First-principles data

[TASK] an O vacancy with added H near the interface of amorphous Al2O3 on amorphous InGaZn4O7, 6.4 Å into the amorphous InGaZn4O7 from interface 1 (remark: one site in one model; a metastable level in HSE06; the glass itself may hold the carrier; the passivant doesn't stay bonded at the defect; includes a wider rearrangement of the stack; the same calculation in HSE06 missed its lab check): trap energy E_T − E_V for the +3/+2 transition, with respect to the a-InGaZn4O7 valence band = 1.67 eV, trap energy E_T − E_V for the +2/+1 transition, with respect to the a-InGaZn4O7 valence band = 0.90 eV
[HISS] V_O near the a-HfO2/a-InGaZn4O7 interface, within non-crystalline InGaZn4O7, 0.6 Å from interface no. 1 (remark: one site in one model; a metastable level in HSE06; the glass itself may hold the carrier; the same calculation in HSE06 missed its lab check): trap energy E_T − E_V for the +1/0 transition, with respect to the a-InGaZn4O7 valence band = 3.15 eV